Computed values

Calculations on Fe12ThO20 (F23) with r²SCAN+U yield an E(trial's own order) − E(lowest order found, collinear or not) of 7.3 meV per magnetic atom, an energy lowering due to spin noncollinearity with the structure frozen of 10.9 meV per magnetic atom, an angle between the closest noncollinear magnetic moments of 115 deg, an E(lowest collinear) − E(noncollinear) of 6.6 meV per magnetic atom, an E(lowest coplanar or collinear) − E(noncoplanar) of 4.5 meV per magnetic atom and an energy of the FM state above the lowest magnetic order (collinear or noncollinear) of 317 meV per magnetic atom.
With r²SCAN+U, we obtain for Li4MnO3 (P63/mmc) an E(trial's own order) − E(lowest order found, collinear or not) of 9.8 meV per magnetic atom, an energy lowering due to spin noncollinearity with the structure frozen of 12.5 meV per magnetic atom, an angle between the closest noncollinear magnetic moments of 120 deg, an E(lowest collinear) − E(noncollinear) of 9.8 meV per magnetic atom, an E(lowest coplanar or collinear) − E(noncoplanar) of 0.0 meV per magnetic atom and an energy of the FM state above the lowest magnetic order (collinear or noncollinear) of 133 meV per magnetic atom.
Calculations on MoO6Zr2 (P-1) with r²SCAN+U yield an E(trial's own order) − E(lowest order found, collinear or not) of 0.0 meV per magnetic atom, an energy lowering due to spin noncollinearity with the structure frozen of 0.0 meV per magnetic atom, an E(lowest collinear) − E(noncollinear) of 0.0 meV per magnetic atom, an E(lowest coplanar or collinear) − E(noncoplanar) of 0.0 meV per magnetic atom, an energy of the FM state above the lowest magnetic order (collinear or noncollinear) of 0.0 meV per magnetic atom and a magnetization allowing for noncollinear spins of 0.23 T.
Calculations on Fe3(PO4)(OH)6·3H2O (R3m) with r²SCAN+U+rVV10 yield an E(trial's own order) − E(lowest order found, collinear or not) of 12.7 meV per magnetic atom, an energy lowering due to spin noncollinearity with the structure frozen of 12.8 meV per magnetic atom, an angle between the closest noncollinear magnetic moments of 120 deg, an E(lowest collinear) − E(noncollinear) of 11.9 meV per magnetic atom, an E(lowest coplanar or collinear) − E(noncoplanar) of 0.0 meV per magnetic atom and an energy of the FM state above the lowest magnetic order (collinear or noncollinear) of 101 meV per magnetic atom.
Calculations on Cu2WReO6 (R-3) with r²SCAN+U yield an E(trial's own order) − E(lowest order found, collinear or not) of 0.0 meV per magnetic atom, an energy lowering due to spin noncollinearity with the structure frozen of 0.0 meV per magnetic atom, an E(lowest collinear) − E(noncollinear) of 0.0 meV per magnetic atom, an E(lowest coplanar or collinear) − E(noncoplanar) of 0.0 meV per magnetic atom, an energy of the FM state above the lowest magnetic order (collinear or noncollinear) of 103 meV per magnetic atom and a magnetization allowing for noncollinear spins of 0.00 T.
Calculations on ZnWO3 (C2/c) with r²SCAN+U yield an E(trial's own order) − E(lowest order found, collinear or not) of 0.0 meV per magnetic atom, an energy lowering due to spin noncollinearity with the structure frozen of 0.0 meV per magnetic atom, an E(lowest collinear) − E(noncollinear) of 0.0 meV per magnetic atom, an E(lowest coplanar or collinear) − E(noncoplanar) of 0.0 meV per magnetic atom, an energy of the FM state above the lowest magnetic order (collinear or noncollinear) of 9 meV per magnetic atom and a magnetization allowing for noncollinear spins of 0.00 T.
Calculations on AlCu3LaO12Tc3 (P21/m) with r²SCAN+U yield an E(trial's own order) − E(lowest order found, collinear or not) of 11.3 meV per magnetic atom, an energy lowering due to spin noncollinearity with the structure frozen of 11.7 meV per magnetic atom, an angle between the closest noncollinear magnetic moments of 134 deg, an E(lowest collinear) − E(noncollinear) of 11.3 meV per magnetic atom, an E(lowest coplanar or collinear) − E(noncoplanar) of 0.0 meV per magnetic atom and an energy of the FM state above the lowest magnetic order (collinear or noncollinear) of 177 meV per magnetic atom.
Calculations on Hf2MoO6 (P-1) with r²SCAN+U yield an E(trial's own order) − E(lowest order found, collinear or not) of 0.0 meV per magnetic atom, an energy lowering due to spin noncollinearity with the structure frozen of 0.0 meV per magnetic atom, an E(lowest collinear) − E(noncollinear) of 0.0 meV per magnetic atom, an E(lowest coplanar or collinear) − E(noncoplanar) of 0.0 meV per magnetic atom, an energy of the FM state above the lowest magnetic order (collinear or noncollinear) of 0.0 meV per magnetic atom and a magnetization allowing for noncollinear spins of 0.23 T.
Calculations on CuFeRh2O5 (P-6m2) with r²SCAN+U yield an E(trial's own order) − E(lowest order found, collinear or not) of 19.2 meV per magnetic atom, an energy lowering due to spin noncollinearity with the structure frozen of 23.8 meV per magnetic atom, an angle between the closest noncollinear magnetic moments of 120 deg, an E(lowest collinear) − E(noncollinear) of 19.2 meV per magnetic atom, an E(lowest coplanar or collinear) − E(noncoplanar) of 0.0 meV per magnetic atom and a magnetization allowing for noncollinear spins of 0.00 T.
Calculations on GeLi2MnO4 (Pmn21) with r²SCAN+U yield an E(trial's own order) − E(lowest order found, collinear or not) of 0.0 meV per magnetic atom, an energy lowering due to spin noncollinearity with the structure frozen of 0.0 meV per magnetic atom, an E(lowest collinear) − E(noncollinear) of 0.0 meV per magnetic atom, an E(lowest coplanar or collinear) − E(noncoplanar) of 0.0 meV per magnetic atom, an energy of the FM state above the lowest magnetic order (collinear or noncollinear) of 4 meV per magnetic atom and a magnetization allowing for noncollinear spins of 0.00 T.
Calculations on BCu3O5 (P21/c) with r²SCAN+U yield an E(trial's own order) − E(lowest order found, collinear or not) of 0.0 meV per magnetic atom, an energy lowering due to spin noncollinearity with the structure frozen of 0.0 meV per magnetic atom, an E(lowest collinear) − E(noncollinear) of 0.0 meV per magnetic atom, an E(lowest coplanar or collinear) − E(noncoplanar) of 0.0 meV per magnetic atom, an energy of the FM state above the lowest magnetic order (collinear or noncollinear) of 9 meV per magnetic atom and a magnetization allowing for noncollinear spins of 0.00 T.
With r²SCAN+U, we obtain for Cu9Mg8Fe3Sb4O27 (P1) an E(trial's own order) − E(lowest order found, collinear or not) of 8.8 meV per magnetic atom, an energy lowering due to spin noncollinearity with the structure frozen of 7.9 meV per magnetic atom, an angle between the closest noncollinear magnetic moments of 147 deg, an E(lowest collinear) − E(noncollinear) of 8.8 meV per magnetic atom, an E(lowest coplanar or collinear) − E(noncoplanar) of 0.0 meV per magnetic atom and an energy of the FM state above the lowest magnetic order (collinear or noncollinear) of 216 meV per magnetic atom.